Calculated properties

Formula	Symmetry	Case	Functional	Remark	Result
LaEuPo2	P4/mmm	+1.5% shear strain between [001] and [100]	PBEsol	without LO-TO splitting	top optical phonon 132 cm⁻¹
CdSSeZn	Cm	-	PET-MAD-S 1.6 (machine-learned potential)	-	volume 24.0 Å³ per atom
Hf3NbRu2Zn2	I4mm	-	PBEsol	-	longitudinal speed of sound in a polycrystal 4.478 km/s; transverse speed of sound in a polycrystal 2.144 km/s; elastic Debye temperature 281.3 K
Cu4HfPt	F-43m	-	SCAN	-	density of states within about 0.2 eV of the Fermi level 0.390 states/eV per atom